According to HSE06, HMnCl3 (P-1, triclinic) (remark: not the ground state) has a theoretical band gap of 4.54 eV.